At the Meep, on r2SCAN+rVV10 level, Zr2HfO in Pnna, no. 52 shows a contrast of the mask's dense lines of 94.5 % and a mask's difference in best focus between two pitches of 9.0 nm.
According to Meep, on r2SCAN, La2ScAl3 in R-3m has a contrast of the mask's dense lines of 91.9 % and a mask's difference in best focus between two pitches of 14.6 nm.